r²SCAN predicts that Ni1 P2 Ti1 in No. 129 has a 3d-projected local density of states at the Fermi level per eV per titanium atom of 0.39, a 3d-projected local density of states at the Fermi level per eV per nickel atom of 0.24 and a 3p-projected local density of states at the Fermi level per eV per phosphorus atom of 0.13.

r²SCAN predicts that P4 Re3 in No. 12 has an unscreened intraband plasma energy of 3.44 eV, a lowest principal unscreened plasma frequency of 2.38 eV, a fraction of incident sunlight absorbed by an opaque specimen of 54 %, a daylight transmission at 10 nm thickness of 28 % and a mean imaginary dielectric constant ε₂ due to interband transitions at wavelengths of 800 to 2500 nm of 16.

r²SCAN gives Ag2 La1 Mg9 in No. 141 an electric field gradient Vzz at La of -1.75 ×10²¹ V/m², an electric field gradient asymmetry η at the lanthanum nucleus of 0.00, a modulus of the lanthanum nuclear quadrupole coupling e²Qq/h of 8.72 MHz, a max. NQR freq. (La) of 1.87 MHz, an electric field gradient Vzz at Ag of 2.32 ×10²¹ V/m² and an electric field gradient asymmetry η at the silver nucleus of 0.07.

r²SCAN predicts that Bi1 Li1 O3 in No. 56 has a formation energy relative to the convex hull of 0.0 meV/atom, a cohesive energy of the solid of 3.82 eV atom⁻¹, a calculated density of 7.46 g/cc and a formation energy E_f calculated with spin–orbit coupling (SOC) of -1.248 eV atom⁻¹.

r²SCAN gives Ga1 Ni2 Ti1 in No. 194 a ħω_p of 4.11 eV, a root-mean-square Fermi velocity of 3.58 ×10⁵ m/s, a bulk resistivity × electron mean free path of 11.1 ×10⁻¹⁶ Ω m², a plasma frequency along the direction where it is lowest of 3.25 eV, a largest principal plasma frequency of 4.48 eV and a product of bulk resistivity and mean free path (ρ0λ) along the optimal axis of 9.72 ×10⁻¹⁶ Ω m².

r²SCAN gives Co1 Te1 in No. 160 a net magnetization of 0.00 μB/atom.

r²SCAN+rVV10 gives Ba6Bi2PSe in P21/c a magnetisation μ0M of 0.027 T and a Fermi-level spin polarization of 92 %.

r²SCAN gives Rh5 Ti1 V2 in No. 55 a Ti 3d electron count per atom (filled states) of 2.7, a band center ε_3d − EF of occupied Ti states of -2.98 eV, a V 3d electron count per atom (filled states) of 3.7, a band center ε_3d − EF of occupied V states of -2.40 eV, a Rh 4d electron count per atom (filled states) of 8.3 and a band center ε_4d − EF of occupied Rh states of -3.22 eV.

r²SCAN predicts that Hf1 Li3 S8 Sc3 in No. 166 has an enthalpy of formation of -1.98 eV atom⁻¹.

r²SCAN predicts that ScNiGe in Pnma has a 3d-projected local density of states at the Fermi level per eV per scandium atom of 0.48, a 3d-projected local density of states at the Fermi level per eV per nickel atom of 0.44, a 4s-projected local density of states at the Fermi level per eV per germanium atom of 0.012 and a 4p-projected local density of states at the Fermi level per eV per germanium atom of 0.30.

r²SCAN+rVV10 predicts that Ba1 Cu1 Se2 Sm1 Te1 in No. 63 (remark: 4f levels left out) has a formation energy relative to the convex hull of 30 meV/atom, a calculated density of 6.12 g/cc and a formation energy E_f calculated with spin–orbit coupling (SOC) of -1.691 eV atom⁻¹.

r²SCAN gives Ge2 Ir1 Mg1 in No. 63 a density of states at the Fermi level with spin-orbit coupling of 0.26 per eV per atom.

r²SCAN+rVV10 gives C7H5ClN4O in No. 14 a modulus of the chlorine nuclear quadrupole coupling e²Qq/h of 78.9 MHz and a max. NQR freq. (Cl) of 39.5 MHz.

r²SCAN predicts that recoil-free γ-ray resonance absorption by antimony-121 in Ge1 La2 Rh4 Sb3 in No. 115 has an average isomer shift relative to InSb of 2.05 mm/s.

HSE06 predicts that Ag1 Sb1 Se2 in No. 8 has a computed fundamental gap including spin–orbit effects of 0.00 eV. In experiments on Ag1 Sb1 Se2 (Fm-3m), the band gap is 0.58 eV (298 K).

r²SCAN predicts that Mg3 Pt1 Sc3 Si2 in No. 189 has a Re(ε) at 633 nm of 1.4 and an Im(ε) at 633 nm of 15.

r²SCAN predicts that Fe1 Mn1 in No. 59 has an unscreened intraband plasma energy of 3.70 eV, a lowest principal unscreened plasma frequency of 1.74 eV, a lowest plasmon energy ħω_pl of 15.24 eV, a plasmonic FOM (−Re ε/Im ε) at 633 nm of 0.03, a fraction of incident sunlight absorbed by an opaque specimen of 42 % and a daylight transmission at 10 nm thickness of 18 %.

r²SCAN gives Co3 Ga2 Zn2 in No. 166 an enthalpy of formation of -0.01 eV atom⁻¹.

r²SCAN predicts that B2 Bi1 O6 Y1 in No. 148 has a Bader volume averaged over Y sites of 12.5 Å^3, a Bader volume averaged over Bi sites of 17.6 Å^3, a Bader volume averaged over B sites of 1.6 Å^3 and a Bader volume averaged over O sites of 15.2 Å^3.

r²SCAN gives Co2 Fe1 Ti1 in No. 123 a volume per atom of 12.3 Å^3/atom.

r²SCAN gives Mg2 P2 Y1 in No. 164 a ħω_p of 3.96 eV, a root-mean-square Fermi velocity of 6.65 ×10⁵ m/s, a bulk resistivity × electron mean free path of 21.2 ×10⁻¹⁶ Ω m², a plasma frequency along the direction where it is lowest of 0.77 eV, a largest principal plasma frequency of 4.82 eV and a product of bulk resistivity and mean free path (ρ0λ) along the optimal axis of 14.3 ×10⁻¹⁶ Ω m².

r²SCAN gives As2 V1 in No. 12 an incompressibility of 130 GPa.

r²SCAN predicts that CaMg3Ag2 in P63/mmc has a density of states at the Fermi level of 0.39 per eV per atom.

r²SCAN predicts that F8 K1 Pa1 Rb2 in No. 119 has a Pa 5f electron count per atom (filled states) of 1.3, a band center ε_5f − E_VBM of occupied Pa states of -1.34 eV, a F 2p electron count per atom (filled states) of 5.5 and a band center ε_2p − E_VBM of occupied F states of -1.13 eV.